DFT results

SG4 predicts that carbon-site oxygen in Ti<sub>3</sub>SiCN (P-3m1) (site fraction 1/8) has a density of states within about 0.4 eV of the Fermi level of 0.373 states/eV per atom.
BEEF-vdW gives W<sub>2</sub>Fe<sub>3</sub>V<sub>3</sub>Zr<sub>2</sub>Hf<sub>2</sub> (R3m) a density of states within about 0.4 eV of the Fermi level of 1.182 states/eV per atom, a spin polarisation near the Fermi level of 1.68 % and a largest spin moment on one atom of 1.717 μB.
rev-vdW-DF2 gives Hf2ZrTiN4 (P3m1) (remark: doubtful: it includes the strain energy of another functional's geometry) an energy of formation of -1.98 eV per atom.
HSE gives a NiRhNb(010) slab (Amm2) (3.6 Å thick film) a density of states within about 0.2 eV of the Fermi level of 0.458 states/eV per atom.